Simulation summary

## cubic BaSrInNbO6 (F-43m, no. 216)
r2SCAN results
crystallographic density D_x: 6.27 g/cm³
decomposition energy ΔE_d (compound minus competing phases): 23 meV atom⁻¹
cohesive energy: 5.85 eV per atom

## tetragonal Ca2PdH4 (I4/mmm, no. 139)
PBEsol results
crystallographic density D_x: 3.76 g/cm³
DOS at E_F: 0.17 per eV per atom

## monoclinic CsTlI3 (Cm, no. 8)
r2SCAN results
crystallographic density D_x: 4.75 g/cm³
decomposition energy ΔE_d (compound minus competing phases): 78 meV atom⁻¹
cohesive energy: 2.27 eV per atom
DOS at E_F: 0.09 per eV per atom

## rhombohedral Tl4HfTe4 (R-3, no. 148)
r2SCAN+rVV10 results
crystallographic density D_x: 8.53 g/cm³
decomposition energy ΔE_d (compound minus competing phases): -7 meV atom⁻¹
cohesive energy: 3.47 eV per atom